Compound & Symmetry & Case & Functional & Remark & Substitutional energy [eV] \\
\hline
YNb$_{2}$Pd$_{9}$ & I4/mmm, tetragonal & $\mathrm{Co_{Pd}}$ defect (site 1 of 4), substitution level 1/18 & r²SCAN & - & 1.8 \\
Ru$_{2}$B$_{3}$ & P6$_{3}$/mmc, hexagonal & $\mathrm{P_{B}}$ defect (6-fold site), substitution level 1/24 & GGA-PBEsol & - & 0.9 \\
Mo$_{2}$V$_{2}$S$_{5}$Te$_{3}$ & P3m1, trigonal & $\mathrm{I_{Te}}$ defect (site 1 of 3), substitution level 1/9 & HSE & doubtful: it includes the strain energy of another functional's geometry & 0.8 \\
antiperovskite Sc$_{3}$InN & - & $\mathrm{Pb_{In}}$ defect, substitution level 1/7 & PET-OMat-S (machine-learned potential) & - & 0.3 \\
Rb$_{2}$CaZnF$_{6}$ & Fm$\bar{3}$m, cubic & $\mathrm{O_{F}}$ defect, substitution level 1/24 & LDA & doubtful: it includes the strain energy of another functional's geometry & 4.3 \\
MgAuAg$_{3}$ & C2/c, monoclinic & $\mathrm{Li_{Mg}}$ defect, substitution level 1/6 & HSE & doubtful: it includes the strain energy of another functional's geometry & 0.2 \\
LiCa3SbO6 & R-3c & Sn substituting for Sb, 1 in 4 & MACE-MPA-0 (machine-learned potential) & - & 0.6 \\
ordered WS$_{1.75}$Te$_{0.25}$ & Pm, monoclinic & $\mathrm{I_{S}}$ defect (site 6 of 7), substitution level 1/28 & r2SCAN+D3(BJ) & - & 2.7 \\
Na2Li2CaBi2 & R-3m & P substituting for Bi, 1 in 8 & LDA & doubtful: it includes the strain energy of another functional's geometry & 0.0 \\
YCr2O6 & P-31m & Ni substituting for Cr, 1 in 6 & SCAN+rVV10 & doubtful: it includes the strain energy of another functional's geometry & 3.6 \\
tetragonal zircon BVO & - & $\mathrm{In_{V}}$ defect, substitution level 1/6 & r²SCAN & doubtful: it includes the strain energy of another functional's geometry & 7.9 \\
Tl$_{2}$O$_{2}$ClBr & Pmm2, orthorhombic & $\mathrm{Te_{Br}}$ defect, substitution level 1/4 & r2SCAN+D3(BJ) & - & 1.9 \\